Simulation summary

r2SCAN+rVV10 run on cubic Rh2MgSb (3 3 1) (Fm-3m, No. 225) finished: electron work function = 4.05 eV
DFT-r2SCAN run on Ta4N5 (I4/m), (130) surface finished: electron work function = 3.14 eV
r2SCAN+rVV10 run on monoclinic Bi5GaZn2 (0 1 0) (Cm, No. 8) finished: electron work function = 4.23 eV
DFT-r2SCAN run on tetragonal PdCuS2 (1 0 1) (P42/mmc, No. 131) finished: electron work function = 5.84 eV
DFT-r2SCAN run on Heusler Ni2ZrGa (Fm-3m), (311) surface, no spin finished: electron work function = 4.20 eV
r2SCAN+rVV10 run on monoclinic Pd2YSr (1 0 1) (P21/m, No. 11) finished: electron work function = 2.98 eV
DFT-r2SCAN run on orthorhombic ReBa2N3 (0 1 0) (Cmce, No. 64) finished: electron work function = 2.32 eV
DFT-r2SCAN run on Y2Al3Si (R-3m), (11-23) surface finished: electron work function = 3.61 eV
DFT-r2SCAN run on tetragonal Ga2Pt4Ca (1 1 1) (P42/mnm, No. 136) finished: electron work function = 3.96 eV
DFT-r2SCAN run on tetragonal AgPd2Ca (1 1 2) (I4/mmm, No. 139) finished: electron work function = 3.46 eV
DFT-r2SCAN run on Pd3Pb (Pm-3m), (221) surface finished: electron work function = 4.40 eV
DFT-r2SCAN run on trigonal AlNbTiC (10-10) (P-3m1, No. 164) finished: electron work function = 4.10 eV
DFT-r2SCAN run on hexagonal TlGd2 (21-30) (P63/mmc, No. 194) finished: electron work function = 3.36 eV
DFT-r2SCAN run on SnHf2N MAX phase (10-12) (P63/mmc, No. 194) finished: electron work function = 3.86 eV
r2SCAN+rVV10 run on hexagonal Pb3NiHf5 (0001) (P63/mcm, No. 193), without spin polarization finished: electron work function = 3.62 eV
DFT-r2SCAN run on rhombohedral Co7Mn2Dy3 (10-14) (R-3m, No. 166) finished: electron work function = 3.13 eV
DFT-r2SCAN run on hcp Ru (P63/mmc), (10-11) surface finished: electron work function = 4.95 eV [measured: Ru (hexagonal close packed, P63/mmc): work function 4.71 eV]
DFT-r2SCAN run on monoclinic Ti3Hf2Ge4 (1 0 0) (P21/c, No. 14) finished: electron work function = 4.89 eV
DFT-r2SCAN run on trigonal Ti6ON (10-10) (P-31c, No. 163) finished: electron work function = 3.17 eV
r2SCAN+rVV10 run on HfSiSe (P4/nmm), (001) surface finished: electron work function = 4.81 eV
DFT-r2SCAN run on PrPt2 (Fd-3m), (331) surface finished: electron work function = 3.43 eV
DFT-r2SCAN run on hexagonal Cu2Pt3Sr (21-32) (P6/mmm, No. 191) finished: electron work function = 4.14 eV
DFT-r2SCAN run on orthorhombic NiFe4 (0 1 1) (Fmmm, No. 69) finished: electron work function = 4.38 eV
DFT-r2SCAN run on tetragonal InAu2Mg7 (1 0 5) (I4/mmm, No. 139) finished: electron work function = 3.64 eV